When BCl3 on the clean TiO2-terminated tetragonal SrTiO3(001) surface (coverage 0.83 per nm², intact) is calculated with r²SCAN+rVV10 (remark: the real surface's reconstruction is left out), the shortest bond from adsorbate Cl to surface Ti is 2.54 Å, the shortest bond from adsorbate B to surface O is 1.39 Å and the largest change in B-Cl bond length on adsorption is 0.213 Å.